Computed values

## TiAg₂In₄ (P4/mmm, No. 123)
PBEsol results
resistivity at 300 K: 22 μΩ cm

## Pb₅SSe₃Te (R3m, No. 160)
PBEsol results
shear modulus (Hill average): 29.81 GPa
Young's modulus (Hill average): 75.27 GPa
elastic constant C11: 91.04 GPa
elastic constant C12: 26.91 GPa
elastic constant C13: 41.18 GPa